DFT results

Pd3Nb2O8 (P-1)
functional: DFT-r2SCAN
lowest ω_opt(Γ) (< 0 if imaginary): 103.4 cm-1

Tl2AgIrCl6 (P-3m1), keeping the Cs2AgIrCl6 lattice
functional: DFT (LDA)
calculated direct band gap: 1.907 eV